Computed values

| compound | symmetry | system | functional | remark | surface energy per unit area [J/m^2] |
|---|---|---|---|---|---|
| tetragonal Sc₃Ir₂Zn | No. 123 | (101) surface plane, d_slab = 6.1 Å | LDA | doubtful: it includes the strain energy of another functional's geometry | 2.2 |
| tetragonal CaSc₂Pt₃ | No. 123 | (110) surface plane, d_slab = 9.2 Å | LDA | doubtful: it includes the strain energy of another functional's geometry | 1.4 |
| orthorhombic Sc₂ZnN | No. 63 | (001) surface plane, d_slab = 4.4 Å | r²SCAN | - | 1.4 |
| BaAuIn2Ge | I4mm | (100) surface, 4.7 Å film | r2SCAN+SOC | - | 0.7 |
| hexagonal BaPdO₃ | No. 186 | (101̄0) surface plane, d_slab = 9.8 Å | MACE-MPA-0 (machine-learned potential) | - | 0.5 |
| YPdAuAg | I-4m2 | (100) surface, 8.3 Å film | SevenNet-0 (machine-learned potential) | - | 0.9 |
| rhombohedral NaSmTe₂ | No. 166 | (112̄0) surface plane, d_slab = 9.0 Å | PBEsol | - | 0.5 |
| tetragonal TiZnBi | No. 139 | (100) surface plane, d_slab = 12.5 Å | HSE06 | doubtful: it includes the strain energy of another functional's geometry | 1.1 |
| CdGePAs | Cc | (010) surface, 12.4 Å film | PBEsol+D3(BJ) | doubtful: it includes the strain energy of another functional's geometry | 0.9 |
| rhombohedral Co₇Pt₆ | No. 166 | (101̄1) surface plane, d_slab = 4.0 Å | MACE-MPA-0 (machine-learned potential) | - | 1.9 |
| Sc2GaTe | Cmcm | (010) surface, 11.0 Å film | PET-OMat-S (machine-learned potential) | - | 0.1 |
| hexagonal BaTlSb | No. 186 | (101̄0) surface plane, d_slab = 12.6 Å | PBEsol+D3 | doubtful: it includes the strain energy of another functional's geometry | 0.8 |